Q: What does r2SCAN-D4//ωB97X-D3(BJ) give for the gas-phase ligand exchange RhCp(CO)2 + AlCl3 → RhCl(CO)2 + AlCpCl2 (remark: not checked against measurements)?
A: The ΔH$_{rxn}$ at 298 K is 149.3 kJ/mol.

Q: What does r2SCAN+rVV10 give for the reaction Hf(OtBu)4 → Hf(OtBu)3* + OtBu* (Hf(OtBu)4 = tetrakis(tert-butoxo)hafnium) at a full inhibitor layer of acetylacetone (enol) (bound by Hacac → C5H7O2* + ½ H2; 2.7 per nm²) on bare W(110) slab (cell footprint 1.48 nm²) (remark: not checked against measurements; from a constrained structure, not a true saddle; the inhibitors move aside, over an unknown barrier)?
A: The E$_{TS}$ − E(separated reactants) is 4.04 eV, the reaction barrier from the adsorbed state is 4.92 eV and the ΔE$_{TS}$, inhibited minus uninhibited surface, each at its best site is 6.95 eV.

Task: estimate the r2SCAN ΔSCF on r2SCAN+rVV10 geometries result for an F atom (bonded to Ti of the surface; one of 2 alike) of reacted XeF2 (split into Xe (with no bond to the surface) and 2 × F (on Ti)) on TiN(111), with a full layer of O in the places of the next N, and H on one O in three (coverage 1.08 per nm²) (remark: its lab check passed, but had no case like this; an idealized termination; other products may be lower).
Answer: Fermi-referenced F 1s XPS binding energy calibrated to a single measured peak 684.75 eV

Q: What does DFT-r2SCAN give for heavily hydrogen-doped ZnO (P63mc, 6.25% of the oxygen replaced, 2.6×10²¹ dopant atoms/cm³) (non-SOC calculation, ordered array of charge-neutral dopants, undoped r2SCAN cell parameters, dopant point group 3m) (remark: the same calculation in HSE06 missed its lab check; another form is close in energy, and other methods may prefer it)?
A: The calculated change in the gap between the host-like VBM and CBM on doping is 0.418 eV.

Task: estimate the rev-vdW-DF2 result for the band of the bend of CH bonded to two C and Hf (the 5th highest in wavenumber of 5 such; 2 modes per cell) at the reacting site after the step O-H* + Hf(MeCp)2Me(OMe) → O-Hf(MeCp)2(OMe)* + CH4 on low-cristobalite SiO$_2$(101) (single-silanol coverage: 4.9 nm⁻²) (cell covering 1.6 square nanometres) (remark: not checked against measurements; the product may have lower forms).
Answer: infrared intensity per cell for polarization perpendicular to the surface 4.7 km/mol

Q: What does HSE06 + Boltzmann transport with a constant mean free path give for HfPtSi (Pnma) (r2SCAN structure, axes b < a < c) (remark: the same calculation in r2SCAN missed its lab check; its Fermi surface is small, so slight doping could change this greatly; the mean Hall coefficient's sign depends on the scattering that is assumed)?
A: The 295 K ordinary Hall coeff. (low field, B along a, − for electrons, + for holes) is -82.4 ×10⁻¹⁰ m³/C, the ordinary Hall coefficient R$_0$ at 295 K in a weak field parallel to b (negative for electron-like carriers) is 84.4 ×10⁻¹⁰ m³/C, the ordinary Hall coefficient R$_0$ in the low-field limit (T = 295 K, H ∥ c, negative for electrons) is 104 ×10⁻¹⁰ m³/C and the directional mean of the ordinary Hall coefficient for ω$_{cτ}$ ≪ 1 at 295 K (R$_H$ < 0 for electrons) is 35.2 ×10⁻¹⁰ m³/C.

Task: estimate the rev-vdW-DF2 result for CH$_2$CHCH$_2$(ads) → CH$_2$CHCH(ads) + H(ads) on the Rh(211) surface (remark: not checked against measurements).
Answer: reaction energy E$_{rxn}$, non-interacting separate adsorbates 0.26 eV

Q: What does DFT-r2SCAN give for an O atom (bonded to 2 Ga and 1 Zn; to 1 Ga and 2 Zn without the defect; 2.53 Å from the defect) at interstitial H (charge -1; as H on metal; nearest metals Zn at 1.6 Å, In at 2.2 Å, Ga at 2.2 Å, Ga at 3.3 Å and Zn at 3.6 Å) in amorphous In-Ga-Zn oxide (In:Ga:Zn = 1:2:1) (remark: not checked against measurements; a learned potential made the glass; usually not the lowest form at this charge; includes a lasting rearrangement of the glass; without the cell's charged background, about 0.2 eV higher per unit of positive charge; with the core hole its sign may differ)?
A: The initial-state O 1s core-level binding energy shift relative to the O average in the defect-free film is 0.03 eV and the initial-state contribution to the O 1s binding energy shift, referenced to the same atom with no defect present is 0.26 eV.

Q: What does rev-vdW-DF2//r2SCAN+rVV10 give for β-Si$_3$N$_4$(0001) with 5.3 HF/nm² adsorbed on a surface initially bearing 6.0 F/nm² and 6.0 NH/nm² (simulation cell with a 1.50 nm² cross-section parallel to the surface) (remark: a rebuilt layer, which a real surface needn't reach)?
A: The vacuum potential energy step change from the unmodified surface, relative to the deep-slab potential is -0.22 eV.

Task: estimate the rev-vdW-DF2 result for *C$_2$H$_4$ → *CH$_2$CH + *H on Ir(111) predosed with carbon to 3.9 atoms nm⁻² (1.03 nm² of surface per periodic cell) (remark: not checked against measurements; the layer rearranges into a lower form than its reference; the search may have missed a lower arrangement of the layer).
Answer: reaction energy E$_{rxn}$, non-interacting separate adsorbates 0.07 eV

Q: What does r2SCAN+rVV10 on rescaled rev-vdW-DF2 geometries give for the Si-terminated NbSi$_2$(10$\bar{1}$2) surface with one Si atom at 0.4 Å depth replaced by Cu (remark: the same calculation in rev-vdW-DF2 missed its lab check on pure metals)?
A: The substitutional formation energy E$_{form}$ (Cu supplied by solid copper, Si removed to solid silicon) is 1.47 eV and the energy of segregation from the corresponding site 4.1 Å deep to this site (negative if favorable) is -0.12 eV.

Task: estimate the LAK on r2SCAN geometries result for a Ga atom (bonded to 5 O; to 4 O without the defect; 2.66 Å from the defect) at interstitial H (charge +1; as a hydroxyl; nearest metals In at 2.7 Å, Ga at 2.7 Å, In at 2.7 Å, Ga at 2.8 Å and In at 2.9 Å) in a-InGaO (In:Ga = 1:1) (remark: such values missed their lab check; a learned potential made the glass; includes a lasting rearrangement of the glass).
Answer: quadrupole interaction constant C_Q of the ⁷¹Ga nucleus -11.7 MHz

Q: What does HSE06 on r2SCAN+rVV10 geometries give for a two-dimensional GeS monolayer with the SnS-type lattice (under -1% biaxial strain, relaxed from a polar initial structure) (remark: not checked against measurements)?
A: The calculated energy band gap is 2.3 eV.

Task: estimate the RPBE on rescaled r2SCAN geometries result for a freestanding (001) thin film (t = 0.32 nm) of RhSi (rhodium silicide) (Pnma, orthorhombic) (4-atomic-layer slab, both surfaces Si-terminated, unrelaxed spacing of 0.93 Å to the subsurface Rh layer, T = 300 K, transport along [010]) (remark: not checked against measurements; the relaxation wasn't fully converged; functionals differ widely on its moments).
Answer: ballistic-limit G/W (chemical potential shift Δμ = -0.2 eV) 4.01 G₀/nm, ballistic-limit G/W (chemical potential shift Δμ = -0.1 eV) 4.17 G₀/nm, ballistic-limit G/W (chemical potential shift Δμ = +0.1 eV) 4.56 G₀/nm and ballistic-limit G/W (chemical potential shift Δμ = +0.2 eV) 4.28 G₀/nm

Task: estimate the DFT-HSE06 result for Al at the Zr position paired with a H interstitial in ordered Hf$_{0.5}$Zr$_{0.5}$O$_2$ (Pc, monoclinic) (ordered phase of the alloy, minimum-energy defect configuration at each q) (remark: not checked against measurements).
Answer: variation in defect formation energy with Fermi level at the top of the valence band, charge state -2, isotropic volume change of -1.5% 15 meV, variation in defect formation energy with Fermi level at the top of the valence band, charge state -2, isotropic volume change of +1.5% -34 meV, strain-induced shift in formation energy under -2% in-plane biaxial strain on (001), q = -2, E$_F$ = E$_{VBM}$ -216 meV, strain-induced shift in formation energy under +2% in-plane biaxial strain on (001), q = -2, E$_F$ = E$_{VBM}$ -39 meV, change in defect formation energy at -1% strain under uniaxial stress along [100], charge state -2, Fermi level at the VBM -27 meV and change in defect formation energy at +1% strain under uniaxial stress along [100], charge state -2, Fermi level at the VBM -5 meV

Task: estimate the RPBE ΔSCF on r2SCAN+rVV10 geometries result for a C atom (in C4H10AlO; bonded to 3 H and Al) of reacted AlMe2(OiPr) (split into C4H10AlO (on Ru) and CH3 (on Ru)) on Ru(0001) (clean surface) (coverage = 0.99/nm2) (remark: its lab check passed, but had no case like this; other products may be lower).
Answer: Fermi-referenced C 1s XPS binding energy calibrated to a single measured peak 283.42 eV